DFT results

RPBE//rev-vdW-DF2 gives the reaction CH2C(O)CHCHC(CC)CC* + O* → CH2C(O)CHCC(CC)CC* + OH* on Ru(10-11) an activation barrier with respect to the separately adsorbed reactants of 2.18 eV.
optB88-vdW//rev-vdW-DF2 gives the N2H4* + O* → NH2NH* + OH* step on the (110) surface of Mo (remark: the same calculation in rev-vdW-DF2 missed its lab check; the barrier may be too low, as DFT didn't follow the whole path) an activation barrier with respect to the separately adsorbed reactants of 0.70 eV.